Computed values

At the TPSSh level, Sb4S2Te3Se in Pm, no. 6 (remark: doubtful: it includes the strain energy of another functional's geometry) shows a ΔH_mix relative to Sb2STe2 (R-3m) and Sb2SSe2 (R-3m) of -0.042 meV per atom.